Within PBEsol, the K4ZnSb2 (10-10) surface (R-3m) (6.9 Å slab) is found to have a γ_surf of 0.41 J m-2. the BeCdO2 (110) surface (I-42d) (4.9 Å slab) was studied in r2SCAN+rVV10 (remark: doubtful: it includes the strain energy of another functional's geometry), where its γ_surf equals 1.25 J m-2. The (100) surface of FrAgF5 (C2/m) (4.4 Å film) was studied in PET-MAD-S 1.6 (machine-learned potential), where its γ_surf equals 0.21 J m-2. the HfMoAs (10-10) surface (P-62m) (18.3 Å slab) was studied in SOGGA (remark: doubtful: it includes the strain energy of another functional's geometry), where its γ_surf equals 2.39 J m-2. Within PBEsol, the SrMg2PtGe (100) surface (I4mm) (6.6 Å slab) is found to have a γ_surf of 1.07 J m-2. Within HSE12s, the Pd2NiAu (11-20) surface (R-3m) (6.9 Å slab) (remark: doubtful: it includes the strain energy of another functional's geometry) is found to have a γ_surf of 1.42 J m-2. Within LDA, the (100) surface of Ca4Sb2N (I4/mmm) (7.1 Å film) (remark: doubtful: it includes the strain energy of another functional's geometry) is found to have a γ_surf of 0.88 J m-2. the Mg3Zr4 (0001) surface (P6_3/m) (5.0 Å slab) was studied in PBEsol, where its γ_surf equals 1.23 J m-2. The (101) surface of Zr4NbGa3 (I4/mcm) (11.7 Å film) was studied in r2SCAN, where its γ_surf equals 1.90 J m-2. Within MS-B86bl, the ordered In0.2Al0.8As0.6Sb0.4 (010) surface (Cm) (4.2 Å slab) (remark: doubtful: it includes the strain energy of another functional's geometry) is found to have a γ_surf of 0.46 J m-2. The (100) surface of LuPtAl (Pnma) (10.0 Å film) was studied in HSEsol+SOC (remark: doubtful: it includes the strain energy of another functional's geometry), where its γ_surf equals 1.69 J m-2. Within LDA, the (110) surface of MgSc3Ru2 (P4/mmm) (9.1 Å film) (remark: doubtful: it includes the strain energy of another functional's geometry) is found to have a γ_surf of 1.76 J m-2. Within PBEsol, the ZrCuSi2 (100) surface (P4/nmm) (5.5 Å slab) is found to have a γ_surf of 2.14 J m-2. Within PBEsol, the Ca2FeN2 (001) surface (C2/m) (11.2 Å slab) (remark: not the ground state) is found to have a γ_surf of 1.19 J m-2. The (11-20) surface of Mg2SeTe (R-3m) (8.0 Å film) was studied in LDA, where its γ_surf equals 0.72 J m-2. Within MACE-MPA-0 (machine-learned potential), the Y2NBi (100) surface (P4/nmm) (9.0 Å slab) is found to have a γ_surf of 0.93 J m-2. Within MACE-MPA-0 (machine-learned potential), the (010) surface of NbO2 (P-1) (8.6 Å film) is found to have a γ_surf of 0.83 J m-2. the Ca2Mg3Ag (10-10) surface (P6_3/mmc) (15.8 Å slab) was studied in r2SCAN+D4 (remark: doubtful: it includes the strain energy of another functional's geometry), where its γ_surf equals 0.71 J m-2. The (10-10) surface of ZrAgAl (P-62m) (5.9 Å film) was studied in PBEsol, where its γ_surf equals 1.99 J m-2. Within r2SCAN+SOC, the RbMnO4 (001) surface (Pnma) (7.6 Å slab) (remark: doubtful: it includes the strain energy of another functional's geometry) is found to have a γ_surf of 0.14 J m-2. The (100) surface of BaScSn (P4/nmm) (7.4 Å film) was studied in MACE-MPA-0 (machine-learned potential), where its γ_surf equals 0.63 J m-2. Within PBEsol, the Ti2Mo2Ru (110) surface (I4/mmm) (6.5 Å slab) is found to have a γ_surf of 2.85 J m-2. Within SG4, the CaPb4S5 (001) surface (Immm) (10.4 Å slab) is found to have a γ_surf of 0.59 J m-2. Within r2SCAN, the Nb2RhAl3 (10-10) surface (P6_3/mmc) (4.5 Å slab) is found to have a γ_surf of 2.13 J m-2. Within HSEsol, the Ti2Cu3Si (10-10) surface (P6_3/mmc) (12.6 Å slab) (remark: doubtful: it includes the strain energy of another functional's geometry) is found to have a γ_surf of 2.09 J m-2. Within PET-OMat-S (machine-learned potential), the La3Rh2In3 (10-10) surface (P-62m) (6.6 Å slab) is found to have a γ_surf of 0.76 J m-2. the TiTaMo2 (001) surface (Cmcm) (4.5 Å slab) was studied in r2SCAN+SOC (remark: doubtful: it includes the strain energy of another functional's geometry), where its γ_surf equals 2.63 J m-2. Within TM, the Mg3Ir2CuIn3 (10-10) surface (P-62m) (13.2 Å slab) (remark: doubtful: it includes the strain energy of another functional's geometry) is found to have a γ_surf of 1.57 J m-2. Within EAM (force field), the (001) surface of Au5Ag6Cu (Immm) (12.0 Å film) is found to have a γ_surf of 1.09 J m-2. the Au3In2Bi2 (001) surface (C2/m) (5.7 Å slab) was studied in r2SCAN, where its γ_surf equals 0.25 J m-2. Within r2SCAN, the Ca4S3 (10-11) surface (R-3m) (10.2 Å slab) is found to have a γ_surf of 1.08 J m-2. the Nb2WTiO8 (010) surface (Cmmm) (3.4 Å slab) was studied in PBEsol, where its γ_surf equals 1.21 J m-2.